First-principles data

## Nb6WCN6 (Cm)
HISS results
density of states within about 0.4 eV of the Fermi level: 0.040 states/eV per atom

## Bi2SeS3 (Cm)
HSE06+D3 results
energy of mixing from BiSe2 and BiS2 in the C2/m structure: 5.772 meV/atom